monoclinic Ac2SnTe4Se3 (#11), wavelength: 633, thickness: 10 by r2SCAN+rVV10, from the optical spectrum → plasma energy of the free electrons 5.48 eV
cubic Li2Sb (#216) by r2SCAN, from the optical spectrum → plasma energy of the free electrons 5.44 eV
cubic SrTl3 (#225), wavelength: 532, thickness: 10 by PBEsol, from the optical spectrum → plasma energy of the free electrons 5.99 eV
rhombohedral Lu2Cd3Sn3 (#166), wavelength: 633, thickness: 10 by r2SCAN, from the optical spectrum → plasma energy of the free electrons 5.44 eV
cubic MgPtGe (#216), wavelength: 633, thickness: 10 by PBEsol, from the optical spectrum → plasma energy of the free electrons 7.09 eV
cubic palladium phosphide sulfide (#198) by r2SCAN, from the optical spectrum → plasma energy of the free electrons 2.89 eV
monoclinic Li2PdCl5 (#12) by r2SCAN+rVV10, from the optical spectrum → plasma energy of the free electrons 2.68 eV
tetragonal Ca3Cd2 (#127) by r2SCAN, from the optical spectrum → plasma energy of the free electrons 4.37 eV